First-principles data

1. (001)-oriented anatase TiO2 after surface hydroxylation (4.7 × 10¹⁴ terminal OH groups/cm²), surface O atom (bonded to Ti, and to Ti of the adsorbate; 0.3 Å above the adsorbate-free surface's top heavy atom) beside the adsorbed product of the step O-Ti(OtBu)3* + H2O → O-Ti(OH)(OtBu)2* + tBuOH (earlier: Ti(OtBu)4 binds at O-H and loses OtBu as tBuOH), surface coverage 0.78 nm⁻²: r²SCAN on r²SCAN+rVV10 geometries (remark: the real surface's full reconstruction is left out; the product may have lower forms) Bader charge of O (ground state) -1.06 e, Bader charge of O (with the core hole, counting its charge) -0.69 e